First-principles data

Formula	Case	Functional	Remark	Result
Σ5 (310)[001] symmetric tilt coincidence-site-lattice boundary in CsCl-type IrAl with W occupying the Ir site	most open Ir substitutional site, solute coverage 1/0.85 nm⁻²	DFT-r2SCAN	not checked against measurements	solute segregation energy, referenced to a substitutional site in bulk IrAl (negative values favour segregation) -0.54 eV
gaseous Ru(CO)4(PH3)	name: tetracarbonyl(phosphine)ruthenium	ωB97X-D3(BJ)	-	zero-point energy correction 1.682 eV